Calculated properties

With transition-state theory on rev-vdW-DF2//r2SCAN+rVV10, we obtain for the reaction O-Si(NCO)3* + NH3 → O-Si(NCO)2(NH2)* + HNCO (co-reactant's ligand exchange; following O-H* + Si(NCO)4 → O-Si(NCO)3* + HNCO; the grafted Si is bonded to one O of the surface) on (101) face of α-cristobalite (SiO₂) bearing 4.9 single silanols (≡Si–OH) per square nanometre (in-plane supercell area of 1.63 nm²) (remark: r2SCAN+rVV10 missed its lab check on barriers; other bonds change too; the reference surface relaxed to a lower form) a lg(k/s⁻¹) for passage over the barrier from the adsorbed state at 300 °C of 4.7 and a lg(k/s⁻¹) for passage over the barrier from the adsorbed state at 400 °C of 6.0.